Within SevenNet-0 (machine-learned potential), ScInO3 (R-3) is found to have a ΔEf of -2.57 eV atom⁻¹. Within SevenNet-l3i5+D3(BJ) (machine-learned potential), InGaB2N4 (P-42m) is found to have a ΔEf of -0.30 eV atom⁻¹. C1 Si13 (#146) was studied in r²SCAN, where its ΔEf equals 0.05 eV atom⁻¹. S5 Se3 W4 (#8) (Cm site ordering, fraction of unlike pairs = 45%) was studied in LAK (remark: doubtful: it includes the strain energy of another functional's geometry), where its ΔEf equals -0.71 eV atom⁻¹.